Relaxed structures from a DFT study of Mn on Ga's site at the coherent twin boundary on (111) in GaAs (F-43m); a rotation twin

They can include metastable forms, forms that only their symmetry keeps from distorting, and reference structures, such as a clean host or a free molecule. Many lattices were held, and may come from another functional. Learned potentials proposed many of the starting structures, and made any amorphous part.

A periodic cell with the fault and a point defect at one site (120 As, 119 Ga and 1 Mn atoms, charge -1, net moment 5 μB), relaxed in r2SCAN:
240
Lattice="12.0318 -6.9465 0 0 13.8931 0 0 0 32.7749" pbc="T T T"
Ga 4.01 -0.025 0.002
Ga 1.982 3.486 0.003
Ga 6.039 3.487 -0.002
As 10.011 -3.465 2.439
As 0.014 0.009 2.446
As 4.01 -0.022 2.428
As 8.007 0.009 2.445
As 12.018 0.011 2.439
As 1.986 3.485 2.428
As 6.049 3.493 2.423
As 10.045 3.481 2.438
As 4.01 6.931 2.445
As 8.037 6.96 2.438
As 2.005 10.404 2.439
As 6.017 10.404 2.439
Ga 8.022 -4.628 3.249
Ga 2.031 -1.169 3.236
Ga 5.991 -1.169 3.235
Ga 10.013 -1.149 3.248
Ga 0.002 2.344 3.235
Ga 8.025 2.344 3.236
Ga 1.982 5.773 3.235
Ga 6.041 5.779 3.236
Ga 10.04 5.797 3.248
Ga 4.011 9.247 3.248
Ga 0.002 9.262 3.249
Mn 4.025 2.325 3.257
As 8.021 -4.63 5.708
As 10.025 -1.156 5.708
As 2.009 -1.148 5.704
As 6.013 -1.148 5.703
As 0.01 2.314 5.703
As 4.011 2.316 5.743
As 8.012 2.314 5.703
As 2.012 5.781 5.703
As 6.01 5.782 5.703
As 10.028 5.789 5.709
As 0.001 9.262 5.709
As 4.011 9.26 5.709
Ga 10.036 -5.783 6.522
Ga 4.012 -2.311 6.523
Ga 8.013 -2.31 6.522
Ga 2.027 1.17 6.548
Ga 5.996 1.171 6.549
Ga 10.019 1.164 6.523
Ga 0.005 4.629 6.522
Ga 4.011 4.608 6.549
Ga 8.018 4.629 6.523
Ga 2.006 8.094 6.522
Ga 6.017 8.095 6.523
Ga 0.01 11.582 6.522
As 10.027 -5.789 9
As 4.011 -2.315 9.002
As 8.021 -2.316 9
As 1.997 1.152 9.021
As 6.025 1.153 9.022
As 10.027 1.158 9.001
As 0.001 4.63 9.001
As 4.011 4.64 9.022
As 8.021 4.63 9.002
As 2.006 8.104 9
As 6.017 8.103 9.001
As 0.001 11.577 9
Ga 8.021 -4.631 9.817
Ga 12.028 -4.631 9.827
Ga 6.017 -1.161 9.827
Ga 10.028 -1.159 9.817
Ga 4.011 2.315 9.819
Ga 8.024 2.316 9.828
Ga 2.003 5.791 9.827
Ga 6.018 5.79 9.828
Ga 10.026 5.788 9.817
Ga 0.001 9.261 9.817
Ga 4.011 9.262 9.818
Ga 2.004 12.732 9.828
As 8.022 -4.631 12.278
As 12.029 -4.629 12.285
As 6.016 -1.161 12.285
As 10.026 -1.157 12.278
As 4.011 2.315 12.28
As 8.024 2.318 12.285
As 2.003 5.79 12.285
As 6.02 5.79 12.285
As 10.028 5.789 12.277
As 0.001 9.262 12.278
As 4.011 9.261 12.278
As 2.006 12.732 12.285
Ga 10.024 -3.472 13.098
Ga 0 0 13.097
Ga 4.011 0 13.098
Ga 8.021 0 13.097
Ga 12.03 0.001 13.098
Ga 2.006 3.473 13.098
Ga 6.015 3.472 13.098
Ga 10.029 3.475 13.098
Ga 4.011 6.946 13.096
Ga 8.024 6.947 13.098
Ga 2.006 10.417 13.098
Ga 6.016 10.417 13.098
As 10.025 -3.473 15.556
As 0 0 15.556
As 4.011 0 15.557
As 8.021 0 15.556
As 2.005 3.473 15.556
As 6.017 3.473 15.557
As 10.028 3.474 15.557
As -0.001 6.947 15.556
As 4.011 6.946 15.555
As 8.023 6.947 15.557
As 2.005 10.418 15.556
As 6.016 10.418 15.557
Ga 10.027 -5.789 16.375
Ga 4.01 -2.316 16.373
Ga 8.02 -2.316 16.375
Ga 2.005 1.158 16.374
Ga 6.016 1.157 16.375
Ga 10.026 1.158 16.375
Ga -0.001 4.631 16.373
Ga 4.011 4.63 16.374
Ga 8.022 4.631 16.374
Ga 2.005 8.103 16.374
Ga 6.016 8.103 16.375
Ga 0.001 11.578 16.375
As 10.027 -5.789 18.831
As 8.021 -2.316 18.831
As 2.005 1.157 18.831
As 6.016 1.157 18.831
As 10.026 1.158 18.831
As -0.001 4.631 18.83
As 4.01 4.631 18.831
As 8.021 4.631 18.831
As 2.005 8.104 18.831
As 6.016 8.103 18.831
As 0 11.577 18.831
As 4.01 11.576 18.83
Ga 8.02 -4.632 19.65
Ga 0 2.315 19.65
Ga 4.01 2.315 19.65
Ga 2.004 5.788 19.65
Ga -0.001 9.261 19.65
Ga 2.005 -1.159 19.65
Ga 6.015 -1.159 19.65
Ga 10.026 -1.158 19.65
Ga 8.02 2.315 19.65
Ga 6.016 5.787 19.65
Ga 10.026 5.788 19.65
Ga 4.01 9.261 19.65
As 8.021 -4.631 22.103
As 2.006 -1.158 22.103
As 6.015 -1.159 22.103
As 10.027 -1.158 22.103
As 0 2.316 22.103
As 4.011 2.315 22.103
As 8.021 2.316 22.103
As 2.005 5.788 22.102
As 6.017 5.787 22.103
As 10.026 5.788 22.103
As 0 9.262 22.103
As 4.011 9.262 22.103
Ga 6.016 -3.474 22.93
Ga 10.026 -3.474 22.93
Ga 0 0 22.927
Ga 4.01 0 22.93
Ga 8.02 0 22.927
Ga 2.005 3.472 22.93
Ga 6.015 3.472 22.931
Ga 10.026 3.472 22.93
Ga 0 6.946 22.93
Ga 4.01 6.945 22.927
Ga 8.021 6.946 22.93
Ga 2.005 10.419 22.93
As 6.016 -3.474 25.395
As 10.027 -3.474 25.395
As 0.002 0.001 25.391
As 4.01 0.001 25.396
As 8.019 0.001 25.391
As 2.006 3.472 25.396
As 6.015 3.473 25.396
As 10.026 3.473 25.395
As 0 6.946 25.395
As 4.01 6.944 25.391
As 8.021 6.947 25.395
As 2.005 10.42 25.396
Ga 8.021 -4.631 26.22
Ga 2.005 -1.157 26.22
Ga 6.015 -1.157 26.22
Ga 10.023 -1.156 26.214
Ga 0.001 2.315 26.22
Ga 4.011 2.315 26.224
Ga 8.02 2.315 26.22
Ga 2.006 5.788 26.219
Ga 6.015 5.788 26.22
Ga 10.03 5.791 26.214
Ga 0 9.262 26.22
Ga 4.011 9.258 26.215
As 8.021 -4.631 28.67
As 2.007 -1.156 28.669
As 6.013 -1.157 28.668
As 10.019 -1.154 28.662
As 0.002 2.316 28.668
As 4.009 2.315 28.673
As 8.018 2.316 28.668
As 2.005 5.786 28.668
As 6.014 5.786 28.668
As 10.033 5.793 28.661
As 0 9.262 28.67
As 4.01 9.254 28.662
Ga 10.029 -5.786 29.491
Ga 8.017 -2.314 29.491
Ga 12.023 -2.31 29.48
Ga 2.005 1.158 29.503
Ga 6.014 1.158 29.502
Ga 10.024 1.16 29.491
Ga 4.01 4.63 29.502
Ga 8.03 4.636 29.479
Ga 2.004 8.101 29.491
Ga 6.017 8.101 29.492
Ga 0.003 11.579 29.491
Ga 4.01 11.568 29.481
As 10.031 -5.785 31.942
As 8.015 -2.312 31.942
As 12.02 -2.309 31.923
As 6.007 1.162 31.95
As 10.021 1.161 31.942
As 4.009 4.622 31.95
As 8.033 4.638 31.922
As 2.005 8.098 31.942
As 6.016 8.098 31.942
As 0.006 11.58 31.942
As 4.01 11.565 31.924
As 2.011 1.162 31.951
Ga 10.023 -3.467 32.76
Ga 0.008 0.005 32.768
Ga 8.012 0.006 32.766
Ga 12.025 0 32.76
Ga 10.03 3.479 32.76
Ga 4.011 6.936 32.767
Ga 8.028 6.947 32.759
Ga 2.009 10.414 32.76
Ga 6.012 10.415 32.76

A periodic cell with the fault and a point defect at one site (120 As, 119 Ga and 1 Mn atoms, charge -1, net moment 5 μB), relaxed in r2SCAN:
240
Lattice="12.0318 -6.9465 0 0 13.8931 0 0 0 32.7749" pbc="T T T"
As 6.015 -3.473 2.435
As 10.033 -3.481 2.43
As 4.002 -0.003 2.431
As 8.021 -0.001 2.439
As 1.999 3.466 2.431
As 6.017 3.473 2.435
As 10.029 3.481 2.431
As 0 6.944 2.435
As 4.011 6.946 2.439
As 8.031 6.944 2.43
As 2.003 10.428 2.431
As 0.001 -0.001 2.469
Ga 8.025 -4.634 3.243
Ga 6.008 -1.154 3.245
Ga 10.028 -1.168 3.245
Ga 4.007 2.313 3.243
Ga 8.03 2.32 3.245
Ga 2.005 5.779 3.245
Ga 6.026 5.792 3.245
Ga 0.001 9.266 3.243
Ga 4.004 9.267 3.245
Ga 1.986 -1.147 3.269
Ga 0.001 2.291 3.269
Ga 10.049 5.801 3.268
As 8.024 -4.631 5.706
As 2.018 -1.164 5.727
As 6.017 -1.159 5.708
As 10.03 -1.157 5.708
As 0.001 2.328 5.727
As 4.011 2.315 5.707
As 8.021 2.316 5.708
As 2.005 5.79 5.708
As 6.018 5.787 5.708
As 10.017 5.783 5.726
As 0.002 9.264 5.706
As 4.014 9.263 5.708
Ga 10.03 -5.789 6.533
Ga 4.018 -2.319 6.543
Ga 8.025 -2.315 6.527
Ga 2.005 1.157 6.533
Ga 6.017 1.158 6.527
Ga 10.029 1.16 6.527
Ga 0.002 4.637 6.542
Ga 4.012 4.631 6.527
Ga 8.018 4.628 6.542
Ga 2.008 8.106 6.527
Ga 6.019 8.104 6.528
Ga 0.002 11.58 6.533
As 10.027 -5.788 9.008
As 4.016 -2.319 9.014
As 8.024 -2.315 9.003
As 2.008 1.158 9.008
As 6.017 1.156 9.004
As 10.028 1.158 9.003
As 0.002 4.635 9.014
As 4.011 4.631 9.003
As 8.019 4.628 9.014
As 2.008 8.105 9.003
As 6.018 8.103 9.004
As 0.002 11.577 9.008
Ga 8.022 -4.631 9.824
Ga 2.007 -1.158 9.825
Ga 6.02 -1.159 9.826
Ga 10.026 -1.156 9.826
Ga 0.001 2.316 9.825
Ga 4.013 2.316 9.824
Ga 8.021 2.312 9.826
Ga 2.008 5.791 9.826
Ga 6.014 5.788 9.826
Ga 10.027 5.788 9.825
Ga 0.002 9.261 9.824
Ga 4.013 9.258 9.827
As 8.022 -4.629 12.281
As 2.007 -1.157 12.282
As 6.018 -1.157 12.283
As 10.027 -1.156 12.283
As 0.001 2.316 12.282
As 4.013 2.317 12.281
As 8.023 2.315 12.283
As 2.008 5.79 12.283
As 6.016 5.79 12.283
As 10.028 5.789 12.282
As 0.001 9.262 12.281
As 4.012 9.261 12.283
Ga 6.016 -3.473 13.1
Ga 10.027 -3.473 13.099
Ga 0.001 0.001 13.1
Ga 4.012 0.001 13.099
Ga 8.022 0 13.102
Ga 2.006 3.474 13.099
Ga 6.017 3.474 13.1
Ga 10.028 3.473 13.099
Ga 0.001 6.947 13.1
Ga 4.012 6.947 13.102
Ga 8.022 6.948 13.099
Ga 2.006 10.421 13.099
As 6.016 -3.472 15.557
As 10.027 -3.472 15.556
As 0 0.001 15.557
As 4.011 0.002 15.556
As 8.022 0.001 15.558
As 2.006 3.474 15.556
As 6.017 3.475 15.556
As 10.027 3.474 15.556
As 0 6.947 15.556
As 4.011 6.948 15.558
As 8.022 6.948 15.556
As 2.006 10.421 15.556
Ga 10.027 -5.788 16.376
Ga 4.011 -2.314 16.376
Ga 8.021 -2.315 16.376
Ga 2.005 1.159 16.376
Ga 6.016 1.159 16.376
Ga 10.027 1.159 16.376
Ga 0 4.632 16.376
Ga 4.011 4.632 16.376
Ga 8.022 4.632 16.376
Ga 2.005 8.106 16.376
Ga 6.016 8.106 16.376
Ga 0 11.579 16.376
As 10.026 -5.787 18.831
As 4.01 -2.314 18.831
As 8.021 -2.314 18.831
As 2.005 1.159 18.831
As 6.015 1.16 18.831
As 10.027 1.159 18.83
As 0 4.632 18.831
As 4.011 4.632 18.831
As 8.021 4.633 18.831
As 2.005 8.106 18.83
As 6.016 8.106 18.831
As 0 11.579 18.831
Ga 8.021 -4.63 19.653
Ga 2.004 -1.156 19.652
Ga 6.015 -1.156 19.651
Ga 10.026 -1.157 19.651
Ga -0.001 2.316 19.652
Ga 4.01 2.317 19.653
Ga 8.021 2.317 19.651
Ga 2.005 5.79 19.65
Ga 6.015 5.791 19.651
Ga 10.026 5.79 19.652
Ga 0 9.263 19.652
Ga 4.01 9.263 19.651
As 8.019 -4.63 22.104
As 12.03 -4.631 22.103
As 2.003 -1.156 22.103
As 6.015 -1.155 22.102
As 10.024 -1.158 22.101
As 4.01 2.317 22.104
As 8.021 2.316 22.101
As 2.005 5.789 22.101
As 6.015 5.792 22.102
As 10.026 5.79 22.103
As -0.001 9.263 22.103
As 4.008 9.263 22.101
Ga 12.03 -6.945 22.935
Ga 6.012 -3.471 22.927
Ga 10.025 -3.473 22.931
Ga 4.008 0.001 22.931
Ga 8.02 0.001 22.931
Ga 12.03 -0.002 22.927
Ga 2.003 3.474 22.931
Ga 6.017 3.476 22.927
Ga 10.025 3.475 22.931
Ga 4.009 6.947 22.931
Ga 8.02 6.947 22.932
Ga 2.004 10.421 22.931
As 6.007 -3.469 25.389
As 10.025 -3.476 25.394
As 4.007 0.001 25.394
As 8.02 0 25.396
As 12.03 -0.009 25.388
As 2.003 3.471 25.394
As 6.022 3.477 25.388
As 10.027 3.474 25.394
As 4.009 6.946 25.396
As 8.023 6.948 25.395
As 12.03 6.946 25.399
As 2.002 10.421 25.394
Ga 8.011 -4.626 26.21
Ga 12.03 -4.632 26.231
Ga 2.003 -1.158 26.231
Ga 6.012 -1.155 26.22
Ga 10.024 -1.161 26.22
Ga 4.018 2.321 26.209
Ga 8.024 2.317 26.22
Ga 2.005 5.785 26.22
Ga 6.018 5.791 26.22
Ga 10.026 5.789 26.232
Ga -0.001 9.251 26.209
Ga 4.006 9.263 26.22
As 4.022 2.321 28.65
As 12.03 -4.642 28.677
As 6.009 -1.156 28.669
As 10.024 -1.166 28.669
As 8.026 2.318 28.669
As 12.03 2.3 28.65
As 2.004 5.781 28.669
As 6.02 5.792 28.669
As 10.033 5.792 28.678
As 4.003 9.264 28.67
As 8.008 9.267 28.652
As 1.995 12.739 28.677
Ga 4 -2.311 29.494
Ga 8.013 -2.317 29.487
Ga 12.03 -2.327 29.494
Ga 2.027 1.17 29.5
Ga 6.019 1.163 29.487
Ga 10.028 1.15 29.487
Ga 4.017 4.63 29.486
Ga 8.028 4.636 29.494
Ga 12.03 4.603 29.502
Ga 2.001 8.097 29.487
Ga 6.01 8.109 29.487
Ga 10.003 8.115 29.505
As 8.007 -2.307 31.941
As 10.023 1.138 31.941
As 2.035 1.173 31.926
As 6.033 1.163 31.94
As -0.001 4.613 31.946
As 4.025 4.641 31.94
As 8.034 4.638 31.946
As 2.007 8.084 31.941
As 5.999 8.109 31.941
As 10.008 8.113 31.931
As 0 11.545 31.928
As 3.996 11.584 31.946
Ga 10.003 -3.49 32.737
Ga 4.012 0.026 32.737
Ga 2.029 3.46 32.737
Ga 6.029 3.479 32.749
Ga 10.049 3.458 32.737
Ga -0.001 6.93 32.748
Ga 8.023 6.973 32.736
Ga 1.982 10.404 32.737
Ga 6.002 10.426 32.748
Mn 0.013 -0.005 32.755
Ga 8.021 -0.003 32.753
Ga 4.01 6.945 32.754
